First-principles data

luzonite Ga3AlAs4, Hf-for-Ga substitution, alloy with ordered site occupancies | HSE06 | nearest-neighbour distance dNN of Hf (neighbour: As), charge +1: 2.59 Å | Hf off-site displacement, q = +1: 0.02 Å | nearest-neighbour distance dNN of Hf (neighbour: As), charge 0: 2.60 Å | Hf off-site displacement, q = 0: 0.02 Å